First-principles data

TiPt2O6 in P21212, no. 18, temperature: 300, mass of: Pt, mass: 47.9 / Boltzmann equation in the hybrid HSE06, with Pt's mass set to 47.9 / mean lattice thermal conductivity at 300 K by the Boltzmann equation in HSE06, with one element's mass changed 8.09 W/(m K) / lattice thermal conductivity in its best direction at 300 K by the Boltzmann equation in HSE06, with one element's mass changed 9.03 W/(m K) / lattice thermal conductivity in its worst direction at 300 K by the Boltzmann equation in HSE06, with one element's mass changed 7.42 W/(m K) / ratio of the best direction's lattice thermal conductivity to the worst's at 300 K by the Boltzmann equation in HSE06, with one element's mass changed 1.22 / mean lattice thermal conductivity with one isotope of each element at 300 K by the Boltzmann equation in HSE06, with one element's mass changed 8.13 W/(m K) / mean width of the phonons, as a share of their frequency, at 300 K by the Boltzmann equation in HSE06, with one element's mass changed 2.06 %
Cd2ZnAs6 in F222 / r2SCAN+rVV10 / density 5.78 g/cm³ / energy above competing phases 26 meV/atom / cohesive energy 2.65 eV/atom
ordered Mg0.25Hg0.75 in Pm-3m, no. 221 / DFT-r2SCAN / net moment 0.00 μB/atom
monoclinic NbAlO4 / DFT-r2SCAN / energy of formation -3.10 eV/atom
Nb4ZnMgLiN7 in R3m, no. 160 / DFT-r2SCAN / density 6.40 g/cm³ / energy above competing phases 168 meV/atom / cohesive energy 5.56 eV/atom / states at Fermi level 0.28 per eV per atom
TlAgI2 in I4/mcm, carriers: electrons / PBEsol, with the gap widened to HSE06's / electronic permittivity with the gap widened to HSE06's 6.2 / static permittivity with the gap widened to HSE06's 23.5
IrSr2O4 in Pbam, no. 55 / DFT-r2SCAN / density 7.26 g/cm³ / cohesive energy 5.28 eV/atom / states at Fermi level 0.239 per eV per atom
WInO4 in C2/m, no. 12 / G0W0@r2SCAN / calculated band gap by G0W0 to which the spectrum is moved 2.11 eV / calculated band gap by G0W0 2.11 eV
Mo6ScBi7O30 in R-3, no. 148 / r2SCAN+U / density 7.19 g/cm³ / energy above competing phases 61 meV/atom
Ge2SeS in P21/m, carriers: electrons / DFT-HSE06 / electron mass in HSE06, in the lightest direction 0.32 mₑ / electron mass in HSE06, in the heaviest direction 0.89 mₑ / assured density-of-states mass of the electrons in HSE06 0.79 mₑ / complexity factor of the electrons in HSE06 4.5 / assured complexity factor of the electrons in HSE06 3.3 / least vertical distance from the electrons' band to the next, near its edge, in HSE06 0.00 eV
Cu2NdBS4 (10-12) surface in P3121, no. 152 / DFT-r2SCAN / surface energy 0.64 J/m2
Al2CoMn in I4/mmm, no. 139 / DFT-r2SCAN / largest atomic moment 3.12 μB / magnetisation 0.00 T / size of the spin polarisation at Fermi level 0.00 % / lead of parallel spins over the best other order -50 meV per magnetic atom
Ga4ZnON4 in Cmc21, no. 36 / DFT-r2SCAN / volume 11.5 Å³/atom
Mn6Ti5Ge7O30 in P-1 / r2SCAN+U, with HSE06's ε∞ / highest vibration at Γ, with the longitudinal shift 863 cm⁻¹ / static birefringence 3.29
HfBaS3 (11-20) surface in R-3, no. 148 / DFT-r2SCAN / surface energy 0.45 J/m2
AcHO (0001) surface in R-3m, no. 166 / DFT-r2SCAN / surface energy 0.37 J/m2
IrTl2LiO6 (010) surface in P21/c, no. 14 / DFT-r2SCAN / surface energy 0.80 J/m2
Cu2BeGeS4 in I-42m / r2SCAN's bands fitted to HSE06's (with spin-orbit coupling) / band gap of the bands used, in HSE06 with spin-orbit coupling 1.53 eV
WAl6O12 in R-3, no. 148 / DFT-HSE06 / calculated band gap 4.21 eV
TiAlScO5 (100) surface in Amm2, no. 38 / DFT-r2SCAN / surface energy 1.20 J/m2
ordered YGa0.5Al2.5 in Cmcm, no. 63 / DFT-r2SCAN / shear modulus 65 GPa / Young's modulus 153 GPa
Zr4N3Cl2 in P-3m1, no. 164 / DFT (LDA) / net moment 0.00 μB/atom
BaY2S4 in Pnma / HSEsol / static permittivity 13.6
PtGeP2 in Pbcn / r2SCANh / volume 16.9 Å³/atom
MoTlKO4 in C2/m, no. 12, gap: G0W0 / the Bethe-Salpeter equation (on r2SCAN's bands) / binding energy of the lowest singlet exciton by the Bethe-Salpeter equation 1.360 eV / height of the first bright exciton above the lowest singlet 201 meV / separation of the lowest singlet from the first that isn't dark 54 meV / total oscillator strength of the first bright exciton 0.21 per nm³ / best-polarised oscillator strength of the first bright exciton 0.6 per nm³ / height of the lowest singlet exciton above the lowest triplet 463.5 meV
PtLi2Si (111) surface in P4/mmm, no. 123 / DFT-PBEsol (remark: perhaps lowered by a distortion) / surface energy 0.38 J/m2
NiSiB2O6 in R-3, no. 148, temperature: 300 / r2SCAN+U (remark: without scattering by spins) / lattice thermal conductivity in its best direction at 300 K by the Boltzmann equation in r2SCAN+U 25.69 W/(m K) / mean lattice thermal conductivity with one isotope of each element at 300 K by the Boltzmann equation in r2SCAN+U 23.99 W/(m K) / lattice thermal conductivity along a at 300 K by the Boltzmann equation in r2SCAN+U 25.69 W/(m K) / lattice thermal conductivity along b at 300 K by the Boltzmann equation in r2SCAN+U 25.69 W/(m K) / lattice thermal conductivity along c at 300 K by the Boltzmann equation in r2SCAN+U 18.73 W/(m K)
AlIrOsTi (331) surface in F-43m, no. 216 / DFT-r2SCAN (remark: may be polar) / surface energy 3.26 J/m2
MoW2B3 in Cmcm, no. 63 / vdW-DF-cx / density 13.31 g/cm³ / energy above competing phases 10 meV/atom / states at Fermi level 0.44 per eV per atom
Hg5S4O14 in C2, no. 5 / the Bethe-Salpeter equation (on r2SCAN's bands) / binding energy of the lowest singlet exciton by the Bethe-Salpeter equation 0.818 eV / height of the first bright exciton above the lowest singlet 0.000 meV / separation of the lowest singlet from the first that isn't dark 0.000 meV / total oscillator strength of the first bright exciton 5.20 per nm³ / best-polarised oscillator strength of the first bright exciton 15.6 per nm³ / height of the lowest singlet exciton above the lowest triplet 1088.6 meV
Mo2WO6 in P321, no. 150 / r2SCAN+U / free path beyond which half of the heat is carried at 300 K by the Boltzmann equation in r2SCAN+U 182.1 nm / share of the heat-carrying phonons' scattering that is by four-phonon collisions at 300 K by the Boltzmann equation in r2SCAN+U 2.2 %
2H-MoS2, gap: own, wavelength: 365, period: 100, width: 30, height: 150 / Meep, on r2SCAN+rVV10 / wire-grid extinction ratio at 365 nm 30.4 dB / wire-grid transmittance at 365 nm 65 %